Compound  Space group  System  Functional  Remark  Result
Co-In-Al compound Co<sub>5</sub>InAl<sub>4</sub>  P4/mmm  (110) surface, 6.0 Å film  BEEF-vdW  doubtful: it includes the strain energy of another functional's geometry  surface energy σ 2.0 J/m2
Ga<sub>3</sub>Al<sub>4</sub>BN<sub>8</sub>  Cm  In<sub>Ga</sub> (site 2 of 2), 1 in 12  HSE06  -  theoretical largest energy gap near the Fermi level 4.150 eV; theoretical occupied-unoccupied gap 4.150 eV
LaGaOSe<sub>2</sub>  Pca2<sub>1</sub>  Ge<sub>Ga</sub>, 1 in 8  r²SCAN  -  lattice parameter along the a axis 5.980 Å; b-axis lattice constant 12.40 Å; unit-cell parameter c 5.961 Å; average bond length at the dopant site (4 nearest neighbors) 2.517 Å; volume change per atom 0.220 %
Ni<sub>9</sub>Sn<sub>2</sub>Sb (nickel tin antimonide)  I4/mmm  neutral V<sub>Sn</sub>, 48-atom cell, from the pure elements  mBEEF  doubtful: it includes the strain energy of another functional's geometry  formation energy E<sub>f</sub> 3.3 eV
YSc<sub>4</sub>AlN<sub>6</sub> (yttrium scandium aluminum nitride)  P3m1  -  optB86b-vdW  -  enthalpy of formation -1.9 eV per atom
HfPd4Zn5  P4/mmm  (110) surface, 4.4 Å film  MACE-MPA-0 (machine-learned potential)  -  surface energy σ 1.2 J/m2
Ba2SrAg  R3m  (11-20) surface, 9.0 Å film  vdW-DF3-opt2  doubtful: it includes the strain energy of another functional's geometry  surface energy σ 0.4 J/m2
Cs2UI6  P-3m1  (10-10) facet, 14.3 Å slab  PET-OMat-S (machine-learned potential)  -  surface energy σ 0.0 J/m2
Ga4AlSb5  I-4m2  (100) surface, 8.7 Å film  r²SCAN  -  electron affinity 4.0 eV
Ca-La-Ir-Cu compound CaLaIrCu  Amm2  (110) surface, 8.6 Å film  r²SCAN  -  WF 3.1 eV
MgTi<sub>2</sub>O<sub>4</sub> spinel  Fd-3m  Mn<sub>Ti</sub>, 6.25% Mn  vdW-DF2  doubtful: the cells may differ in a second way, such as a distortion that only some of them made, so their differences needn't come from the stated change  DOS within ~0.4 eV of E<sub>F</sub> 0.525 states/eV per atom; spin polarization P close to the Fermi level 16.80 %
Sn<sub>2</sub>AsTe  R3m  P<sub>As</sub>, 1 in 7  PET-MAD-S 1.6 (machine-learned potential)  -  ΔE<sub>sub</sub> 0.2 eV
Ag2RhCl6  R-3  V_Rh (q = 0) defect, 36-atom supercell, elemental reference states  r2SCAN+D3(BJ)  -  formation energy E<sub>f</sub> 3.0 eV
ZrTaSi (zirconium tantalum silicide)  -  (001)-oriented slab, about 7 Å thick (on the ordered crystal's own axes)  mBEEF  -  theoretical bandgap 0.0 eV
Li<sub>4</sub>SSe  P4/mmm  N<sub>S</sub>, 1 in 4  SevenNet-0 (machine-learned potential)  -  ΔE<sub>sub</sub> 3.6 eV
SrSnF<sub>6</sub> (strontium tin fluoride)  Fm-3m  (001) surface, 17.5 Å film  r²SCAN  -  theoretical bandgap 6.1 eV
Ga<sub>6</sub>TeSe<sub>5</sub>  P3m1  Fe<sub>Ga</sub> (site 1 of 6), 1 in 18  r2SCAN+D3(BJ)  -  cell spin magnetic moment 4.963 μB; largest on-site spin moment 3.642 μB
Ba-Pd-Ag-In compound BaPdAg<sub>2</sub>In<sub>4</sub>  R-3m  Fe<sub>Pd</sub>, 1 in 4  BEEF-vdW  -  DOS within ~0.4 eV of E<sub>F</sub> 0.435 states/eV per atom; spin polarization P close to the Fermi level -3.10 %; largest on-site spin moment 2.332 μB
Zn<sub>4</sub>SnGeO<sub>8</sub>  C2/m  neutral Sn<sub>Zn</sub> (6-fold site), 28-atom cell, from the pure elements  LDA  doubtful: it includes the strain energy of another functional's geometry  formation energy E<sub>f</sub> 2.6 eV
Zr<sub>3</sub>Ni<sub>2</sub>Si<sub>4</sub> (zirconium nickel silicide)  C2/m  -  r2SCAN+rVV10  -  average volume per atom 15 Å3/atom
Ca-Au-Ga compound CaAuGa<sub>6</sub>  P4/mmm  Cd<sub>Au</sub>, 1 in 4  LDA  doubtful: it includes the strain energy of another functional's geometry  ΔE<sub>sub</sub> 1.2 eV
NbW<sub>2</sub>MoTe<sub>8</sub> (niobium tungsten molybdenum telluride)  P3m1  neutral Mo<sub>W</sub> (site 1 of 2), 36-atom cell  r²SCAN  -  DOS within ~0.4 eV of E<sub>F</sub> 0.303 states/eV per atom
BeCu<sub>2</sub>SiTe<sub>4</sub>  I-42m  -  vdW-DF3-opt1  doubtful: it includes the strain energy of another functional's geometry  enthalpy of formation -0.1 eV per atom
BaCo<sub>2</sub>F<sub>6</sub> (barium cobalt fluoride)  P-31m  Mn<sub>Co</sub>, 1 in 6  AM05  -  theoretical occupied-unoccupied gap 0.000 eV
Ti-Co-Pd-Ga compound TiCoPdGa  I-4m2  neutral Co<sub>Pd</sub>, 32-atom cell, from the pure elements  HSE06  doubtful: it includes the strain energy of another functional's geometry  formation energy E<sub>f</sub> 0.9 eV
CaSbO4  P-1  (100) surface, 15.4 Å film  HSEsol  -  electron affinity 3.8 eV
La-Zn-Ga-Al compound La<sub>2</sub>ZnGa<sub>3</sub>Al<sub>4</sub>  P-4m2  Si<sub>Ga</sub> (5-fold site), 1 in 12  HSE06  -  ΔE<sub>sub</sub> 0.5 eV
HfZr<sub>3</sub>O<sub>8</sub> (hafnium zirconium oxide)  I-42m  neutral Zr<sub>Hf</sub>, 48-atom cell  HSE06  -  theoretical largest energy gap near the Fermi level 5.794 eV; theoretical occupied-unoccupied gap 5.794 eV
Sr-Ag-Zn compound SrAg<sub>2</sub>Zn  R3m  (11-20) surface, 6.8 Å film  r²SCAN  -  mean nearest-neighbour distance 2.752 Å; min. internuclear distance 2.595 Å
Fe<sub>2</sub>Zr<sub>3</sub>Si<sub>4</sub> (iron zirconium silicide)  -  (010)-oriented slab, about 8 Å thick (on the ordered crystal's own axes)  PBEsol  -  lattice parameter along the a axis 7.494 Å; b-axis lattice constant 9.811 Å; mean nearest-neighbour distance 2.411 Å; thickness between the outermost atoms 6.039 Å
GaAl3As2Sb2  P3m1  -  PBEsol  -  elastic tensor component C<sub>44</sub> 25.78 GPa; Voigt-Reuss-Hill Poisson ratio ν<sub>VRH</sub> 0.277; theoretical Vickers hardness (H<sub>v</sub>, empirical model) 4.689 GPa; v<sub>L</sub> (polycrystal) 4.808 km s⁻¹; transverse elastic wave velocity in the polycrystal 2.668 km s⁻¹; Debye temperature from elastic constants 299.1 K
GaAl3As2P2  Pm  neutral Ga vacancy, 32-atom cell  r²SCAN  -  average nearest-neighbor outward relaxation at the defect site 0.026 Å; displacement d<sub>max</sub> of the most displaced host atom 0.090 Å